## cubic Y12Co6In (space group Im-3, cubic)
r²SCAN results
heat of formation: -0.15 eV/atom

## tetragonal SrPt2Zn2 (space group I4/mmm, tetragonal)
r²SCAN results
heat of formation: -0.69 eV/atom

## Fe4Ni15Ge (space group P4/mmm)
r²SCAN results
heat of formation: -0.15 eV/atom

## triclinic C16H13BrO2S (space group P-1, triclinic)
r2SCAN+rVV10 results
heat of formation: -0.08 eV/atom

## monoclinic Eu2RhTiO6 (space group C2/m, monoclinic)
r²SCAN results
heat of formation: -2.81 eV/atom

## rhombohedral Tl4Bi3InS8 (space group R-3m, rhombohedral)
r2SCAN+rVV10 results
heat of formation: -0.54 eV/atom

## tetragonal LaIrSiP (space group P4/nmm, tetragonal)
r²SCAN results
heat of formation: -1.31 eV/atom

## hexagonal EuAg2Al3 (space group P6/mmm, hexagonal)
r²SCAN results
heat of formation: -0.35 eV/atom